Computed values

Task: estimate the hybrid DFT (HSE06) result for monoclinic Zr3TiCo2Ni2Ge4 [Pm].
Answer: volume 14.9 Å^3/atom